Relaxed structures from a DFT study of a Si vacancy near the interface of SiO2 on Si(111)

They can include metastable forms and reference structures, such as a clean host or a free molecule. Learned potentials proposed many of the starting structures, and made any amorphous part.

A periodic cell (H6O85Si181), relaxed in r2SCAN:
272
Lattice="11.5491 0 0 0 13.3358 0 -0.2515 0.7446 30.4363" pbc="T T T"
Si 7.572 0.177 0.64
Si 9.513 3.604 0.58
Si 11.401 0.258 0.687
Si 1.947 3.427 0.69
Si 0.013 6.871 0.728
Si 3.743 6.907 0.744
Si 9.549 10.228 0.661
Si 1.821 10.251 0.715
Si 5.583 10.312 0.663
Si 3.751 0.366 0.75
Si 5.65 3.574 0.812
Si 7.6 6.826 0.857
Si 7.556 9.138 1.349
Si 7.617 2.434 1.399
Si 11.444 2.487 1.421
Si 1.817 12.5 1.422
Si 1.878 5.686 1.478
Si 9.591 5.782 1.503
Si 3.728 9.132 1.509
Si 11.459 9.11 1.483
Si 9.504 12.443 1.466
Si 5.635 12.496 1.494
Si 5.64 5.783 1.6
Si 3.788 2.473 1.732
Si 7.606 2.436 3.791
Si 11.44 2.465 3.808
Si 7.578 9.116 3.752
Si 11.442 9.112 3.842
Si 9.507 12.445 3.826
Si 1.808 12.47 3.806
Si 5.646 12.463 3.85
Si 1.837 5.736 3.854
Si 5.645 5.772 3.942
Si 9.555 5.766 3.86
Si 3.741 9.119 3.861
Si 3.743 2.454 4.027
Si 9.521 1.337 4.608
Si 7.61 4.653 4.628
Si 1.815 7.981 4.618
Si 5.673 8.017 4.64
Si 9.5 8.007 4.602
Si 3.717 11.349 4.634
Si 7.576 11.323 4.589
Si 11.438 11.346 4.617
Si 1.78 1.333 4.669
Si 5.691 1.333 4.662
Si 11.457 4.656 4.671
Si 3.724 4.672 4.763
Si 7.581 11.311 6.948
Si 1.776 1.326 7.036
Si 5.666 1.323 7.004
Si 9.509 1.33 6.977
Si 7.606 4.651 6.997
Si 11.441 4.657 7.031
Si 1.818 7.987 6.982
Si 5.672 8.002 6.999
Si 9.508 7.999 6.976
Si 3.722 11.339 6.998
Si 11.431 11.346 6.987
Si 3.706 4.651 7.109
Si 7.581 0.192 7.73
Si 3.722 0.226 7.796
Si 11.404 0.223 7.831
Si 5.674 3.544 7.785
Si 9.521 3.536 7.812
Si 3.743 6.892 7.803
Si 7.592 6.879 7.785
Si 11.438 6.894 7.784
Si 1.793 10.213 7.77
Si 5.654 10.226 7.775
Si 9.507 10.223 7.762
Si 1.761 3.524 7.899
Si 5.664 3.537 10.13
Si 1.787 10.213 10.131
Si 5.656 10.221 10.134
Si 9.503 10.216 10.127
Si 7.559 13.52 10.063
Si 9.51 3.523 10.182
Si 3.75 6.874 10.154
Si 7.598 6.87 10.152
Si 11.45 6.898 10.152
Si 3.713 13.56 10.164
Si 11.376 13.554 10.208
Si 1.717 3.507 10.292
Si 7.578 2.38 10.886
Si 3.732 2.468 10.932
Si 5.673 5.742 10.939
Si 9.538 5.769 10.925
Si 3.721 9.108 10.898
Si 7.59 9.107 10.911
Si 1.775 12.432 10.921
Si 5.644 12.441 10.934
Si 9.436 12.432 10.943
Si 1.821 5.772 10.956
Si 11.411 9.12 10.968
Si 11.309 2.372 11.2
Si 7.776 2.087 13.198
Si 3.747 9.088 13.237
Si 3.787 2.527 13.272
Si 5.765 5.656 13.298
Si 1.865 5.819 13.309
Si 9.586 5.765 13.275
Si 7.621 9.128 13.264
Si 11.368 9.213 13.346
Si 1.758 12.433 13.27
Si 5.601 12.437 13.303
Si 9.252 12.721 13.273
Si 11.3 2.366 13.713
Si 7.773 4.426 13.94
Si 5.712 7.955 13.941
Si 1.887 1.339 13.972
Si 5.708 1.348 14.032
Si -0.033 4.689 14.113
Si 9.49 7.984 14.15
Si 1.811 8.066 14.075
Si 3.693 11.3 14.054
Si 7.525 11.339 14.134
Si 11.253 11.544 14.065
Si 3.784 4.719 14.212
Si 9.964 1.598 16.035
Si 2.122 1.346 16.246
Si 5.751 8.062 16.249
Si 7.78 4.632 16.252
Si 5.866 1.41 16.376
Si 0.07 4.796 16.438
Si 1.927 8.08 16.424
Si 3.773 11.354 16.404
Si 11.398 11.436 16.421
Si 9.518 7.975 16.549
Si 7.613 11.377 16.533
Si 3.841 4.75 16.654
Si 7.934 13.732 16.865
Si 7.499 6.793 17.128
Si 1.782 10.315 17.115
Si 3.987 13.568 17.128
Si 0.175 13.695 17.058
Si 1.886 3.488 17.213
Si 5.874 3.642 17.164
Si 9.728 3.7 17.235
Si 0.015 6.997 17.22
Si 3.911 7.08 17.304
Si 5.624 10.19 17.256
Si 9.531 10.215 17.291
O 8.18 0.653 18.482
H 3.959 13.561 18.612
O 0.42 0.588 18.685
O 6.932 6.467 18.667
O 1.579 10.335 18.744
O 1.548 3.062 18.792
O 6.171 3.868 18.782
O 9.793 3.836 18.896
O 4.181 7.47 18.908
O 5.324 9.87 18.871
O 9.572 10.046 18.943
Si 0.239 6.825 19.536
Si 1.166 1.705 19.598
Si 6.596 5.188 19.633
Si 4.592 8.761 19.836
H 1.317 5.865 19.868
O 8.013 11.83 20.024
Si 8.184 13.438 19.994
O 10.352 6.208 20.073
Si 9.567 4.779 20.216
O 0.648 8.286 20.174
Si 1.638 9.583 20.169
O 2.495 1.103 20.298
Si 8.926 10.527 20.345
O 7.975 4.937 20.425
O 3.191 9.253 20.479
O 9.571 0.512 20.654
O 5.352 5.422 20.655
O 0.158 2.001 20.819
O 7.021 0.769 20.861
O 8.019 9.378 21.024
O 5.588 8.508 21.111
O 1.156 10.648 21.274
O 10.083 10.886 21.398
O 4.712 1.52 21.527
Si 10.758 0.958 21.614
O 10.066 4.102 21.575
Si 3.13 1.526 21.721
Si 6.753 9.209 22.021
Si -0.069 11.345 22.043
O 0.02 12.957 22.003
Si 6.104 1.029 22.142
O 2.673 3.022 22.149
Si 5.226 5.567 22.262
O 1.442 6.82 22.595
O 6.297 10.651 22.578
O 6.684 6.119 22.674
O 3.996 6.531 22.735
O 10.233 1.823 22.883
O 2.676 13.846 22.907
Si 10.492 3.433 22.965
H 0.623 7.154 22.966
O 6.735 2.145 23.125
O 5.116 4.161 23.055
O 5.86 13.088 23.069
O 0.471 3.75 23.273
O 7.168 8.441 23.409
Si 2.019 3.511 23.553
Si 2.628 6.407 23.622
O -0.013 10.864 23.574
Si 6.107 11.688 23.793
Si 6.047 3.281 24.039
Si 7.047 6.941 24.002
O 2.608 4.879 24.123
O 9.729 4.081 24.211
Si 2.241 0.799 24.45
O 2.285 2.391 24.686
O 8.421 6.372 24.672
O 4.828 11.31 24.692
O 0.724 13.674 24.692
O 7.228 4.085 24.766
O 7.374 11.786 24.812
O 2.321 10.96 24.911
H 9.851 13.053 24.856
O 5.799 6.703 25.035
O 2.419 7.236 25.008
Si 0.742 10.636 24.974
Si 8.626 4.803 25.101
O 5.102 2.719 25.237
O 0.61 9.08 25.33
O 3.259 13.358 25.436
Si 3.552 11.769 25.558
Si 11.087 13.091 25.631
Si 1.49 7.977 26.106
O 0.047 11.602 26.07
Si 7.56 11.97 26.413
Si 5.697 6.247 26.596
O 9.019 4.662 26.662
Si 5.061 3.172 26.801
O 7.542 13.53 26.829
O 10.864 0.673 26.931
O 5.69 4.663 26.887
O 0.357 7.141 26.941
O 8.95 11.271 26.869
O 3.793 11.442 27.127
O 7.027 6.907 27.194
O 2.471 8.613 27.228
O 6.378 11.233 27.205
O 4.344 6.793 27.256
O 3.596 3.197 27.468
O 5.908 2.105 27.659
O 10.903 3.176 27.837
O 10.625 9.357 27.802
Si 7.287 1.333 27.948
O 1.509 1.735 27.921
O 8.468 2.402 27.854
Si 9.381 3.718 27.925
Si -0.091 1.663 28.045
Si 3.771 8.078 28.03
O 4.911 9.215 28.014
Si 5.037 10.823 27.965
O 9.475 7.024 28.078
Si 10.91 7.768 28.066
Si 9.285 10.237 28.066
O 8.047 9.188 28.182
Si 7.966 7.576 28.285
Si 2.676 2.589 28.641
O 9.176 4.448 29.359
O 9.407 11.064 29.448
O 7.253 14.043 29.436
O 11.024 1.06 29.48
O 2.014 3.796 29.53
O 0.008 7.579 29.53
O 3.407 7.662 29.535
O 5.086 11.344 29.487
O 3.501 1.543 29.582
O 7.29 7.205 29.689
H 1.583 10.947 29.658
H 5.241 4.343 29.764

A periodic cell (H6O85Si181, charge +1, net moment 1 μB), relaxed in r2SCAN:
272
Lattice="11.5491 0 0 0 13.3358 0 -0.2515 0.7446 30.4363" pbc="T T T"
Si 7.601 0.194 0.632
Si 9.528 3.62 0.552
Si 11.426 0.278 0.676
Si 1.943 3.446 0.719
Si 0.02 6.892 0.721
Si 3.74 6.927 0.725
Si 1.843 10.267 0.704
Si 5.596 10.328 0.68
Si 9.578 10.255 0.661
Si 3.768 0.383 0.758
Si 5.661 3.593 0.797
Si 7.604 6.845 0.834
Si 7.58 9.159 1.331
Si 7.632 2.456 1.375
Si 11.447 2.503 1.422
Si 1.837 12.513 1.413
Si 1.884 5.709 1.474
Si 9.598 5.801 1.474
Si 3.742 9.146 1.508
Si 11.482 9.129 1.474
Si 5.66 12.519 1.487
Si 9.531 12.466 1.462
Si 5.645 5.808 1.566
Si 3.806 2.494 1.729
Si 7.607 9.146 3.733
Si 7.632 2.463 3.766
Si 11.461 2.487 3.8
Si 1.863 5.765 3.838
Si 9.575 5.795 3.83
Si 11.469 9.131 3.826
Si 1.837 12.489 3.79
Si 5.679 12.49 3.84
Si 9.537 12.47 3.815
Si 5.672 5.811 3.899
Si 3.764 9.143 3.853
Si 3.779 2.479 4.019
Si 1.813 1.355 4.638
Si 9.543 1.361 4.588
Si 7.628 4.688 4.584
Si 11.479 4.686 4.636
Si 1.842 8.005 4.603
Si 5.702 8.048 4.619
Si 9.525 8.034 4.583
Si 3.749 11.375 4.617
Si 7.607 11.35 4.578
Si 11.467 11.362 4.59
Si 5.728 1.359 4.651
Si 3.765 4.706 4.716
Si 9.541 1.357 6.95
Si 7.63 4.698 6.946
Si 7.618 11.344 6.939
Si 11.467 11.356 6.95
Si 1.824 1.346 6.997
Si 5.713 1.351 6.992
Si 3.777 4.699 7.05
Si 11.476 4.697 6.986
Si 1.852 8.014 6.96
Si 5.706 8.04 6.978
Si 9.538 8.031 6.959
Si 3.76 11.366 6.979
Si 7.626 0.224 7.731
Si 9.543 3.582 7.733
Si 1.832 10.236 7.742
Si 11.445 0.232 7.762
Si 3.769 0.252 7.773
Si 1.835 3.572 7.779
Si 5.722 3.576 7.759
Si 3.779 6.926 7.779
Si 7.62 6.917 7.765
Si 11.471 6.927 7.756
Si 5.692 10.259 7.763
Si 9.542 10.255 7.753
Si 1.869 3.595 10.138
Si 5.735 3.578 10.107
Si 9.53 3.6 10.079
Si -0.066 6.934 10.119
Si 3.792 6.914 10.13
Si 7.624 6.922 10.135
Si 1.83 10.226 10.098
Si 5.697 10.257 10.122
Si 9.547 10.255 10.123
Si 11.445 13.545 10.118
Si 3.772 13.582 10.141
Si 7.614 13.558 10.07
Si 11.432 2.455 10.831
Si 7.653 2.424 10.88
Si 3.805 2.492 10.897
Si 1.858 5.816 10.926
Si 5.706 5.78 10.927
Si 9.565 5.818 10.886
Si 3.765 9.139 10.886
Si 7.627 9.158 10.919
Si 1.834 12.443 10.876
Si 5.702 12.472 10.931
Si 9.501 12.484 10.946
Si 11.453 9.148 10.951
Si 0.132 2.588 13.118
Si 7.8 2.271 13.207
Si 3.86 2.551 13.24
Si 9.58 5.818 13.232
Si 3.773 9.107 13.225
Si 1.816 12.403 13.22
Si 5.755 5.713 13.286
Si 1.893 5.828 13.286
Si 7.643 9.173 13.279
Si 11.407 9.192 13.328
Si 5.673 12.467 13.3
Si 9.402 12.639 13.296
Si 1.935 1.31 13.87
Si 5.783 1.377 14.033
Si 7.757 4.54 13.955
Si 5.727 7.994 13.96
Si 3.758 11.319 14.037
Si -0.062 4.721 14.073
Si 9.506 8.012 14.143
Si 1.841 8.071 14.081
Si 11.348 11.488 14.08
Si 3.798 4.728 14.216
Si 7.578 11.386 14.201
Si 1.937 1.347 16.15
Si 7.725 4.635 16.267
Si 5.701 8.037 16.274
Si 5.731 1.416 16.372
Si -0.005 4.711 16.418
Si 1.881 8.042 16.433
Si 3.741 11.341 16.381
Si 11.36 11.373 16.433
Si 9.481 7.941 16.535
Si 7.557 11.339 16.625
Si 9.626 1.421 16.685
Si 3.797 4.735 16.663
Si 3.815 13.584 17.036
Si 1.762 10.288 17.104
Si 0.088 13.613 17.106
Si 1.84 3.455 17.177
Si 5.828 3.636 17.187
Si 7.457 6.781 17.16
Si -0.038 6.935 17.203
Si 7.603 13.646 17.209
Si 9.635 3.693 17.317
Si 3.861 7.059 17.33
Si 5.567 10.157 17.282
Si 9.492 10.156 17.326
H 3.771 13.627 18.516
O 1.547 2.989 18.744
O 6.928 6.454 18.709
O 1.631 10.357 18.732
O 0.603 13.768 18.673
O 7.372 0.534 18.829
O 6.183 3.862 18.79
O 9.775 3.994 18.935
O 4.14 7.455 18.929
O 5.264 9.854 18.893
O 9.561 9.916 18.966
Si 0.162 6.867 19.545
Si 1.217 1.633 19.578
Si 6.578 5.173 19.676
H 1.192 5.871 19.919
Si 4.544 8.745 19.87
O 7.995 11.668 20.043
O 10.239 6.36 20.094
O 0.611 8.334 20.123
Si 1.618 9.615 20.163
Si 8.023 13.273 20.172
O 2.556 1.1 20.297
Si 9.538 4.894 20.274
O 9.53 13.813 20.337
Si 8.91 10.38 20.378
O 7.939 4.934 20.51
O 3.148 9.239 20.516
O 0.118 1.931 20.714
O 5.309 5.382 20.667
O 5.533 8.503 21.147
O 7.989 9.252 21.067
O 1.125 10.702 21.237
Si 10.621 0.928 21.438
O 10.059 10.752 21.427
O 7.207 13.735 21.45
O 4.789 1.397 21.556
O 10.186 4.24 21.577
Si 3.191 1.471 21.728
Si -0.121 11.329 22.035
O -0.166 12.942 21.959
Si 6.709 9.184 22.062
O 2.733 2.968 22.158
Si 5.181 5.528 22.28
Si 6.043 0.88 22.42
O 9.985 1.827 22.633
O 1.359 6.811 22.594
O 6.301 10.661 22.586
O 6.623 6.131 22.669
O 3.918 6.451 22.738
Si 10.444 3.372 22.903
O 2.669 13.778 22.872
H 0.578 7.213 22.98
O 5.121 4.12 23.073
O 0.437 3.391 23.286
O 6.637 2.034 23.362
O 5.566 13.01 23.355
O 7.085 8.437 23.469
Si 2.005 3.388 23.553
Si 2.541 6.349 23.609
O -0.007 10.864 23.562
Si 6.034 11.575 23.893
Si 7.009 6.915 24.015
Si 6.004 3.287 24.137
O 2.45 4.818 24.09
O 9.708 4.041 24.158
Si 2.284 0.71 24.434
O 8.413 6.356 24.63
O 2.38 2.299 24.688
O 0.756 13.619 24.684
O 7.222 4.089 24.797
O 4.817 11.036 24.802
H 9.863 13.079 24.849
O 2.293 10.876 24.942
O 7.339 11.737 24.852
O 5.776 6.622 25.049
O 2.375 7.173 25.002
Si 0.71 10.592 24.973
Si 8.638 4.794 25.074
O 0.563 9.03 25.302
O 5.042 2.835 25.351
O 3.31 13.238 25.384
Si 3.543 11.648 25.588
Si 11.102 13.072 25.624
Si 1.467 7.949 26.091
O 0.014 11.566 26.06
Si 7.541 11.976 26.444
O 9.069 4.684 26.628
Si 5.718 6.263 26.635
O 7.519 13.547 26.819
Si 5.082 3.242 26.916
O 8.943 11.299 26.893
O 10.911 13.991 26.928
O 5.787 4.7 27.026
O 0.348 7.128 26.954
O 7.029 7.026 27.152
O 2.47 8.606 27.184
O 3.755 11.415 27.177
O 4.348 6.79 27.275
O 6.366 11.257 27.26
O 3.616 3.306 27.567
O 5.901 2.118 27.728
O 8.466 2.427 27.802
O 10.918 3.17 27.803
O 10.633 9.37 27.792
Si 7.296 1.349 27.945
O 1.542 1.765 27.904
Si 9.402 3.726 27.89
Si -0.059 1.669 28.027
Si 3.755 8.083 28.019
O 4.904 9.212 28.039
Si 5.021 10.82 27.998
O 9.465 7.048 28.086
Si 10.906 7.781 28.066
Si 9.311 10.27 28.083
Si 7.966 7.623 28.286
O 8.068 9.236 28.252
Si 2.672 2.624 28.672
O 9.203 4.448 29.332
O 7.318 14.051 29.432
O 11.062 1.081 29.472
O 0.011 7.6 29.528
O 3.356 7.684 29.523
O 9.472 11.107 29.454
O 5.065 11.352 29.514
O 3.499 1.567 29.596
O 1.973 3.805 29.562
H 1.608 10.96 29.648
O 7.271 7.208 29.67
H 5.245 4.361 29.753

A periodic cell (H6O85Si181, charge +1, net moment 1 μB), relaxed in r2SCAN:
272
Lattice="11.5491 0 0 0 13.3358 0 -0.2515 0.7446 30.4363" pbc="T T T"
Si 7.583 0.161 0.621
Si 9.515 3.594 0.591
Si 11.406 0.249 0.702
Si 3.756 0.352 0.736
Si 1.954 3.415 0.681
Si 0.03 6.858 0.711
Si 3.759 6.896 0.739
Si 1.831 10.239 0.701
Si 9.56 10.217 0.667
Si 5.594 10.309 0.664
Si 5.662 3.563 0.792
Si 7.618 6.824 0.841
Si 7.565 9.132 1.347
Si 7.621 2.417 1.389
Si 11.453 2.481 1.419
Si 1.826 12.486 1.413
Si 1.893 5.675 1.464
Si 9.606 5.779 1.491
Si 3.738 9.123 1.497
Si 11.473 9.094 1.468
Si 9.509 12.431 1.466
Si 5.644 12.492 1.485
Si 5.661 5.777 1.57
Si 3.802 2.462 1.711
Si 7.589 9.114 3.747
Si 7.614 2.426 3.777
Si 11.451 2.461 3.801
Si 1.855 5.729 3.836
Si 9.568 5.766 3.845
Si 3.752 9.113 3.849
Si 11.455 9.097 3.824
Si 9.514 12.437 3.82
Si 1.82 12.458 3.792
Si 5.658 12.458 3.841
Si 5.669 5.776 3.903
Si 3.761 2.446 4.005
Si 1.797 1.324 4.641
Si 9.53 1.33 4.59
Si 7.62 4.651 4.594
Si 11.471 4.656 4.649
Si 1.828 7.971 4.601
Si 5.684 8.013 4.625
Si 9.51 8.005 4.593
Si 3.729 11.342 4.621
Si 7.585 11.318 4.586
Si 11.448 11.33 4.59
Si 5.704 1.326 4.653
Si 3.759 4.672 4.715
Si 7.59 11.309 6.946
Si 1.797 1.318 7.001
Si 5.682 1.316 6.994
Si 9.519 1.326 6.954
Si 3.761 4.66 7.049
Si 7.613 4.655 6.957
Si 11.459 4.661 7.002
Si 1.83 7.977 6.964
Si 5.683 8.002 6.986
Si 9.517 8 6.969
Si 3.732 11.331 6.985
Si 11.44 11.326 6.953
Si 7.597 0.191 7.724
Si 1.801 10.201 7.747
Si 3.736 0.218 7.777
Si 11.419 0.202 7.771
Si 1.823 3.543 7.791
Si 5.703 3.536 7.774
Si 9.524 3.545 7.755
Si 3.757 6.887 7.784
Si 7.599 6.876 7.768
Si 11.447 6.893 7.769
Si 5.664 10.223 7.768
Si 9.516 10.224 7.761
Si 1.823 3.549 10.144
Si 5.708 3.522 10.128
Si 9.513 3.544 10.108
Si 3.76 6.868 10.137
Si 7.601 6.869 10.137
Si 11.452 6.897 10.138
Si 1.787 10.194 10.107
Si 5.659 10.216 10.128
Si 9.509 10.228 10.133
Si 3.723 13.548 10.146
Si 7.574 13.518 10.062
Si 11.399 13.533 10.13
Si 7.628 2.368 10.905
Si 11.423 2.43 10.885
Si 3.765 2.455 10.91
Si 5.681 5.73 10.927
Si 1.827 5.774 10.931
Si 9.538 5.769 10.91
Si 3.722 9.098 10.881
Si 7.594 9.106 10.905
Si 1.78 12.413 10.884
Si 5.654 12.437 10.922
Si 11.41 9.116 10.966
Si 9.457 12.455 10.952
Si 7.82 2.088 13.236
Si -0.063 2.467 13.21
Si 3.723 9.064 13.22
Si 1.741 12.393 13.232
Si 3.799 2.498 13.261
Si 5.749 5.633 13.285
Si 1.848 5.808 13.294
Si 9.566 5.759 13.267
Si 7.6 9.105 13.261
Si 11.346 9.195 13.349
Si 5.59 12.426 13.293
Si 9.273 12.725 13.299
Si 1.857 1.306 13.867
Si 5.681 7.931 13.929
Si 5.724 1.332 14.037
Si 7.761 4.419 13.953
Si 3.679 11.277 14.02
Si -0.059 4.653 14.063
Si 1.786 8.045 14.076
Si 7.512 11.325 14.117
Si 11.242 11.524 14.084
Si 3.762 4.694 14.189
Si 9.465 7.971 14.164
Si 1.848 1.314 16.155
Si 5.644 7.992 16.238
Si 7.686 4.603 16.268
Si 5.627 1.389 16.408
Si -0.034 4.647 16.421
Si 1.822 7.987 16.434
Si 3.677 11.294 16.363
Si 7.493 11.216 16.533
Si 11.322 11.354 16.451
Si 3.758 4.702 16.627
Si 9.443 7.923 16.575
Si 7.569 13.532 16.844
Si 9.53 1.338 17.141
Si 7.408 6.766 17.138
Si 1.714 10.231 17.111
Si 3.714 13.525 17.061
Si 1.829 3.414 17.191
Si 5.783 3.622 17.191
Si -0.09 6.871 17.235
Si 3.814 7.017 17.316
Si 5.494 10.103 17.254
Si 9.453 10.162 17.342
Si 0.082 13.552 17.257
Si 9.584 3.708 17.373
O 8.322 0.673 18.413
H 3.675 13.553 18.544
O 6.846 6.457 18.679
O 1.609 10.311 18.742
O 1.651 2.946 18.778
O 6.105 3.858 18.801
O 0.658 13.743 18.8
O 4.104 7.417 18.914
O 5.23 9.817 18.873
O 9.761 3.992 18.988
O 9.457 10.1 18.999
Si 0.144 6.811 19.575
Si 1.307 1.631 19.659
Si 6.509 5.188 19.655
H 1.181 5.821 19.948
Si 4.531 8.697 19.855
Si 8.236 13.557 20.025
O 0.595 8.286 20.127
O 7.981 11.974 20.073
O 10.24 6.319 20.192
Si 1.608 9.56 20.169
Si 9.472 4.884 20.322
O 2.597 1.072 20.44
Si 8.852 10.625 20.405
O 7.875 4.965 20.471
O 3.142 9.192 20.522
O 9.656 0.606 20.588
O 7.087 1.07 20.725
O 5.272 5.409 20.679
O 0.235 2.028 20.797
O 5.56 8.449 21.102
O 7.889 9.55 21.097
O 1.102 10.638 21.245
O 10.037 10.965 21.431
Si 10.829 1.006 21.608
O 9.961 4.157 21.65
O 4.764 1.389 21.712
Si 3.186 1.497 21.881
Si -0.076 11.373 22.045
O 0.051 12.983 21.975
Si 6.263 1.064 22.124
Si 6.646 9.198 22.076
O 2.747 3.013 22.24
Si 5.215 5.563 22.292
O 1.465 6.92 22.611
O 6.688 6.096 22.669
O 5.998 10.508 22.749
O 4.012 6.554 22.761
O 6.423 12.978 22.816
O 10.271 1.855 22.862
Si 10.494 3.469 22.991
H 0.65 7.254 22.992
O 5.124 4.153 23.079
O 2.672 13.873 23.082
O 6.799 2.164 23.166
O 0.483 3.832 23.161
O 7.195 8.405 23.395
Si 2.001 3.57 23.574
Si 2.64 6.468 23.638
O 0.027 10.916 23.576
Si 6.16 11.73 23.786
Si 7.071 6.912 23.999
Si 6.064 3.287 24.066
O 2.585 4.939 24.132
O 9.778 4.038 24.298
Si 2.117 0.894 24.577
O 8.455 6.351 24.653
O 4.83 11.867 24.667
O 0.584 13.773 24.683
O 2.154 2.491 24.762
O 7.244 4.091 24.791
O 7.404 11.663 24.829
O 2.388 11.058 24.89
H 9.777 13.005 24.904
O 5.825 6.676 25.032
O 2.467 7.292 25.023
Si 0.81 10.702 24.969
Si 8.648 4.796 25.134
O 5.106 2.702 25.239
O 0.684 9.147 25.324
Si 3.532 11.95 25.608
Si 11.023 13.101 25.658
O 3.034 13.489 25.676
Si 1.525 8.026 26.113
O 0.097 11.649 26.068
Si 7.582 11.943 26.419
Si 5.71 6.234 26.598
O 9.013 4.68 26.697
Si 5.054 3.155 26.809
O 7.529 13.515 26.795
O 5.676 4.65 26.892
O 0.379 7.175 26.909
O 8.988 11.286 26.886
O 10.804 0.667 26.967
O 3.839 11.466 27.118
O 4.364 6.809 27.245
O 7.05 6.884 27.186
O 6.41 11.206 27.219
O 2.491 8.641 27.254
O 3.583 3.173 27.457
O 5.9 2.082 27.659
O 8.455 2.397 27.829
O 10.656 9.365 27.808
Si 7.286 1.313 27.929
O 1.485 1.722 27.915
O 10.891 3.172 27.858
Si 9.368 3.71 27.941
Si 3.792 8.082 28.037
O 4.926 9.223 28.031
Si 5.059 10.828 27.973
Si -0.114 1.657 28.063
O 9.504 7.024 28.059
Si 10.936 7.773 28.054
O 8.074 9.18 28.15
Si 9.309 10.234 28.071
Si 7.993 7.569 28.266
Si 2.661 2.567 28.631
O 9.154 4.434 29.373
O 7.272 14.019 29.417
O 11.016 1.053 29.499
O 2.011 3.779 29.521
O 0.036 7.564 29.514
O 3.425 7.644 29.533
O 9.413 11.051 29.456
O 5.1 11.358 29.49
O 3.489 1.519 29.566
H 1.594 10.936 29.645
H 5.258 4.328 29.743
O 7.32 7.211 29.673
